{"formula": "trigonal MnO2SSeSr2Zn", "sg": "P3m1", "case": "superlattice with 2/2 periodicity", "xc": "PBEsol", "V/N [Å³/atom]": 19.8}
{"formula": "orthorhombic PdSSe", "sg": "P212121", "xc": "LDA", "remark": "doubtful: it includes the strain energy of another functional's geometry", "ΔE_f [eV/atom]": -0.30}
{"formula": "orthorhombic CuHf4Pd", "sg": "Cmmm", "xc": "LDA", "N(E) within ~0.4 eV of E_F [states/eV per atom]": 0.629}
{"formula": "rhombohedral CsNiS2", "sg": "R-3m", "xc": "PBEsol", "N(E) within ~0.4 eV of E_F [states/eV per atom]": 0.682, "spin polarization near E_F [%]": 35.72, "highest spin magnetic moment among all atomic sites [Bohr magnetons]": 0.580}
{"formula": "rhombohedral Bi4SSe2", "sg": "R-3m", "xc": "LDA", "V/N [Å³/atom]": 28.3}
{"formula": "orthorhombic Fe3NbPt3Ti", "sg": "Pmm2", "case": "superlattice with 1/1 periodicity", "xc": "v2-sregTM", "remark": "doubtful", "N(E) within ~0.4 eV of E_F [states/eV per atom]": 0.581, "spin polarization near E_F [%]": -62.89, "highest spin magnetic moment among all atomic sites [Bohr magnetons]": 2.470}
{"formula": "monoclinic ordered AlSiSb0.5P0.5", "sg": "Pc", "case": "superlattice with 2/2 periodicity", "xc": "PBEsol", "electron effective mass [m0]": 0.35}
{"formula": "cubic Co4FeW", "sg": "F-43m", "xc": "PBEsol", "N(E) within ~0.4 eV of E_F [states/eV per atom]": 1.335, "spin polarization near E_F [%]": -46.58, "highest spin magnetic moment among all atomic sites [Bohr magnetons]": 2.441}